Crystal	System	Functional	Remark	Spring constant along the Cr–Ge axis for each of the 4 nearest Ge atoms [eV/Å²]
alpha-Ge	Cr_Ge center, neutral charge state, spin magnetic moment 2 μB	DFT (PBEsol)	from a small supercell, whose images affect the defect strongly; the host's gap nearly or wholly closes in this functional; sensitive to a small gap between the defect's levels	7.1